First-principles data

Calculations on the (11-20) surface plane of Ge1 Si1 in #156 (4.0 Å thick hydrogen-passivated film) with DFT-LDA yield a CBM depth below vacuum of 3.0 eV. Calculations on the (10-10) surface of NiZnSn2 in P-3m1 (7.2 Å film) with GGA-PBEsol yield a mean nearest-neighbour distance of 2.523 angstrom, a film thickness (nucleus to nucleus) of 5.650 angstrom and a shortest nearest-neighbor distance of 2.494 angstrom. Calculations on Co1 Pd1 Si2 in #4 with PET-OMat-S (machine-learned potential) yield a cell volume per atom of 13 Å3/atom. Calculations on a free-standing 2D crystal of Hf2 S6 Ti1 in #12 (2-layer-thick film) with PBE+D3(BJ) yield a mean nearest-neighbour distance of 2.477 angstrom, a thickness excluding van der Waals radii of 8.707 angstrom and an average interlayer spacing of 5.718 angstrom. With MACE-MPA-0 (machine-learned potential), we obtain for the (100) surface of YPtGa3 in I-4m2 (4.1 Å film) a specific surface energy of 1.0 J/m^2. Calculations on a free-standing 2D crystal of Mn1 P2 S5 Se1 Sn1 with DFT-LDA (remark: doubtful) yield a CBM depth below vacuum of 4.7 eV. Calculations on Ge3Si3C2 in Pmm2 with GGA-PBEsol yield a cell length a of 3.414 angstrom, a b-axis length of 3.567 angstrom and a lattice parameter c of 20.39 angstrom. With GGA-PBEsol, we obtain for a free-standing 2D crystal of chromium oxybromide a cell length a of 3.258 angstrom, a b-axis length of 3.838 angstrom, a mean nearest-neighbour distance of 2.130 angstrom, a thickness excluding van der Waals radii of 5.327 angstrom and a mean separation ⟨d⟩ between oxygen and its 4 closest neighbors of 2.002 angstrom.